Computed values

Compound  Space group  Theory  Total magnetic moment per atom [μ_B/atom]
ordered MgSe$_{0.75}$S$_{0.25}$  #215  r2SCAN+rVV10  0.00